Task: estimate the r2SCAN meta-GGA result for Nb6AlGa (Pm-3) (on the lattice of Nb6AlSn).
Answer: mean distance to the nearest neighbour 2.676 Å and mean distance from the Ga site to its 12 nearest neighbours 2.936 Å

Q: What does optB88-vdW give for Ti$_2$NbMoS$_8$ (Pmm2) (+2% [100] uniaxial strain)?
A: The calculated band gap is 0.0 eV.

Q: What does HISS give for Sr$_4$RhAg$_3$ (R$\bar{3}$m)?
A: The volume is 29 Å³/atom.

Q: What does rev-vdW-DF2 give for PbSi$_4$C$_7$ (Amm2)?
A: The volume is 15 Å³/atom.

Task: estimate the HISS result for sodium cyanide (Cc) (external pressure of 0.5 GPa).
Answer: mean electron mass 0.81 m_e

Task: estimate the DFT (PBEsol) result for Hg$_2$ZnSTe$_2$ (I$\bar{4}$m2).
Answer: elastic constant C44 22.63 GPa, Poisson's ratio (Hill average) 0.349, longitudinal speed of sound in a polycrystal 3.171 km/s, transverse speed of sound in a polycrystal 1.528 km/s and elastic Debye temperature 166.1 K

Q: What does PBEsol+DMFT give for NbFe3Te4 (P-43m)?
A: The largest lasting moment of a d shell in the paramagnet is 2.701 μB and the largest instantaneous moment of a d shell is 2.828 μB.

Q: What does HSE12+SOC give for Y2TaMoCSi2 (Cm)?
A: The density of states within about 0.2 eV of the Fermi level is 0.261 states/eV per atom.

Q: What does rev-vdW-DF2 give for zirconium triselenide (Cmcm) (external pressure of 2 GPa)?
A: The density of states within about 0.2 eV of the Fermi level is 0.273 states/eV per atom.

Task: estimate the HSE06+BSE result for ordered Cd$_{0.75}$Hg$_{0.25}$S (Amm2) (+0.75% isotropic strain within the (010) plane).
Answer: median energy of the optical transitions 4.488 eV

Task: estimate the HSEsol result for Co$_2$NiGa (P4/mmm) (remark: without LO-TO splitting).
Answer: top optical phonon 283 cm-1

Task: estimate the DFT (PBEsol) result for Zr$_3$Fe$_2$Cu (P4/mmm).
Answer: calculated band gap 0.0 eV